Simulation summary

Task: estimate the r2SCAN ΔSCF on r2SCAN+rVV10 geometries result for a surface Cu atom (bonded to 9 Cu, and to Zn of the adsorbate; level with the adsorbate-free surface's top heavy atom; one of 3 alike) beside reacted ZnEt2 (split into C2H5Zn (on Cu) and C2H5 (on Cu)) on bare (111)-oriented copper surface (surface concentration Γ = 0.67 nm⁻²) (remark: its lab check passed, but had no case like this; other products may be lower).
Answer: core-level Cu 2p3/2 binding energy (from the Fermi level, calibrated to one measured line) 932.74 eV, core-level Cu 2p3/2 binding-energy shift (relative to the substrate's own line) -0.06 eV, initial-state part of the Cu 2p3/2 shift (relative to the substrate's own line) -0.06 eV and final-state (screening) part of the Cu 2p3/2 shift (relative to the substrate's own line) 0.00 eV